First-principles data

crystal; symmetry; method; remark; electron effective mass m* [m0]
ordered LiInSe₁.₅Te₀.₅; C2, no. 5; DFT (LDA); -; 0.20
lithium vanadium nitride (LiVN₂); I-42d, no. 122; SOGGA11; -; 0.62
MgCd2Zn2S5; R3m; DFT-PBEsol; -; 0.16
barium palladium platinum telluride (Ba₄Pd₃PtTe₄); C2, no. 5; DFT-HSE06; -; 0.16
ordered Cd₀.₂₅Zn₀.₇₅S₀.₅Se₀.₅; Amm2, no. 38; DFT-r2SCAN; -; 0.15
Cs2Hg3Hf2S8; P-1; DFT-PBEsol; -; 0.40
ordered Ba₀.₅Sr₁.₅H₃Br; Cm, no. 8; DFT-r2SCAN; doubtful; 0.54
SnZn4Se5; I-4m2; PBEsol+D3(BJ)+U; -; 0.44
copper indium gallium selenide (CuInGa₄Se₈); P-42m, no. 111; r2SCAN+rVV10; -; 0.13
barium lutetium oxide (Ba₃Lu₂O₆); I4/mmm, no. 139; DFT-PBEsol; -; 1.14
cesium potassium niobium oxide (CsK₂Nb₃O₉); P3m1, no. 156; DFT (LDA); -; 1.17
Rb₂MgSiO₄; I-42m, no. 121; DFT-PBEsol; -; 0.40